formula, space group, functional, refractive index at long wavelengths, electronic permittivity, refractive index at 589 nm, birefringence at long wavelengths, birefringence at 589 nm, Abbe number
Co2(SeO3)F2, Pnma, r2SCAN+U shifted to the HSE06 gap, 1.80, 3.25, 1.83, 0.111, 0.120, 40
CH3ON5, Cc, r2SCAN+rVV10 shifted to the HSE06 gap, 1.74, 3.03, 1.78, 0.319, 0.354, 26